orthorhombic perovskite NbSrO3 | DFT-r2SCAN | temperature coefficient of resistivity at 300 K 0.49 % per K | 77 K resistivity 0.72 μΩ·cm | 8 nm wire resistivity at 300 K along the best of three axes 21 μΩ·cm | current-weighted carrier mean free path ℓ (300 K) 14 nm | Drude lifetime τD at T = 300 K 21 fs | electronic part of the thermal conductivity at 300 K derived from the electrical resistivity via the W–F law 67 W/(m·K)
AuAgO2 (P21/c), CB electrons | HSE06+SOC | thermopower S with 1e+18 carriers/cm³ at 900 K -688 μV K⁻¹ | thermopower S with 1e+19 carriers/cm³ at 900 K -490 μV K⁻¹ | thermopower S with 1e+20 carriers/cm³ at 900 K -293 μV K⁻¹ | thermopower S with 1e+21 carriers/cm³ at 900 K -114 μV K⁻¹
Al2Ru3Si3 (P-1), hole carriers | HSE06+SOC | (S²σ/τ)_max at T = 300 K subject to abs(S) ≥ 100 μV/K 6.1 ×10¹⁰ W/(m K² s)
galena (PbS) (Fm-3m) | r²SCAN+rVV10 | specific heat at constant volume at 298 K 0.202 J g⁻¹ K⁻¹
SnCrO2 (P63/mmc), at 600 kelvin | r²SCAN+U | third- to second-order force ratio F3/F2 in percent at classical thermal displacements 22 | 100 × τ_4ph⁻¹/τ_total⁻¹ for heat-carrying modes 20 | coherences' conductivity κC as a percentage of total lattice thermal conductivity 2
Cu3SbS3 (P212121) | HSE06+SOC | S_undoped(900 K) with DOS scattering -480 μV K⁻¹
HfPdBa2O6 (Fm-3m), CB electrons | HSE06+SOC | thermopower S with 1e+18 carriers/cm³ at 300 K -657 μV K⁻¹ | thermopower S with 1e+19 carriers/cm³ at 300 K -459 μV K⁻¹ | thermopower S with 1e+20 carriers/cm³ at 300 K -264 μV K⁻¹ | thermopower S with 1e+21 carriers/cm³ at 300 K -95 μV K⁻¹
RhAsO4 (I41md) | r²SCAN+SOC (remark: The undoped crystal's own electrons and holes change the coefficient by 10 μV/K or more up to 10¹⁹ per cm³ at 300 K, up to 10²⁰ at 600 K and up to 10²¹ at 900 K, and the second set's often at heavier doping and lower temperature too. Those values, of which some even have their sign reversed, hang on the gap, and on giving electrons and holes the same relaxation time. r2SCAN usually makes a gap too narrow. HSE06 gives these bands a gap of 1.50 eV) | intrinsic carrier concentration ni at T = 300 K 4.2e+17 cm⁻³ | intrinsic carrier concentration ni at T = 600 K 1.6e+19 cm⁻³ | intrinsic carrier concentration ni at T = 900 K 6.9e+19 cm⁻³
FeAsSe (P21/c) | DFT-r2SCAN | shortest Fe–Se bond length 2.30 Å | shortest Fe–As bond length 2.39 Å
Mg2SiO4 (Cmc21) | DFT-r2SCAN | elastic tensor component C11 486 GPa | elastic tensor component C12 32.8 GPa | elastic tensor component C13 83.6 GPa | elastic tensor component C22 360 GPa | elastic tensor component C23 129 GPa | elastic tensor component C33 387 GPa
HfRu2Si (Fm-3m) | HSE06+SOC | intrinsic conductivity per unit relaxation time (σ/τ) at T = 600 K 0.0073 ×10¹⁸ per Ω m s | intrinsic conductivity per unit relaxation time (σ/τ) at T = 900 K 0.17 ×10¹⁸ per Ω m s
Ni2Nb4N (Fd-3m) | DFT-r2SCAN | temperature coefficient of resistivity at 300 K 0.38 % per K | 77 K resistivity 13 μΩ·cm | 8 nm wire resistivity at 300 K along the best of three axes 130 μΩ·cm | current-weighted carrier mean free path ℓ (300 K) 3.0 nm | Drude lifetime τD at T = 300 K 12 fs | electronic part of the thermal conductivity at 300 K derived from the electrical resistivity via the W–F law 7.7 W/(m·K)
CrMg2SrN4 (Pmn21), hole carriers | HSE06+SOC | thermopower S with 1e+18 carriers/cm³ at 300 K 595 μV K⁻¹ | thermopower S with 1e+19 carriers/cm³ at 300 K 398 μV K⁻¹ | thermopower S with 1e+20 carriers/cm³ at 300 K 212 μV K⁻¹ | thermopower S with 1e+21 carriers/cm³ at 300 K 101 μV K⁻¹
Rb2TeSe2 (Cmc21) | DFT-r2SCAN (remark: signs depend on the cell's orientation) | d31 (SHG) -388 pm/V | d33 (SHG) -364 pm/V | d32 (SHG) -7.79 pm/V
LiMoS2 (P-1), holes | HSE06+SOC | maximum power factor divided by relaxation time at 300 K 12 ×10¹⁰ W/(m K² s) | maximum power factor divided by relaxation time at 600 K 20 ×10¹⁰ W/(m K² s) | maximum power factor divided by relaxation time at 900 K 25 ×10¹⁰ W/(m K² s)
C6H12MgO14P2 (P-1), hole carriers | HSE06+SOC (remark: The holes are so heavy that they may hop rather than move in bands, which the calculation assumes) | thermopower S with 1e+18 carriers/cm³ at 900 K 793 μV K⁻¹ | thermopower S with 1e+19 carriers/cm³ at 900 K 595 μV K⁻¹ | thermopower S with 1e+20 carriers/cm³ at 900 K 396 μV K⁻¹ | thermopower S with 1e+21 carriers/cm³ at 900 K 194 μV K⁻¹